PET-OMat-S (machine-learned potential) gives tetragonal ZrY2P3 (space group I4/mmm) (+1% (001) biaxial strain) an elastic strain energy of 3.267 meV per atom and a mean in-plane normal stress in the tension-positive convention of 2.424 GPa.
r2SCAN+rVV10 predicts that palmierite-type Nb2Ba3O8 (space group R-3m) (-3% (10-10) biaxial strain) has a calculated Eg of 5.15 eV.
PBEsol gives tetragonal Zr2N (space group P42/mnm) a phonon-limited basal-plane resistivity at room temperature of 32.01 micro-ohm cm, a ρc (phonon-limited, 300 K) of 14.19 micro-ohm cm, a λep of 0.362 and an electron mean free path λ (300 K) of 7.207 nm.
PBEsol gives orthorhombic ordered ZnS0.25Se0.5Te0.25 (space group Amm2) (remark: doubtful) a one-third of the trace of the high-frequency dielectric tensor of 7.719, a directionally averaged lattice thermal conductivity κL at room temperature of 10.16 W m-1 K-1, an orientation-averaged phonon thermal conductivity at room temperature for isotopically pure material of 10.53 W m-1 K-1 and an orientationally averaged refractive index in the long-wavelength limit of 2.778.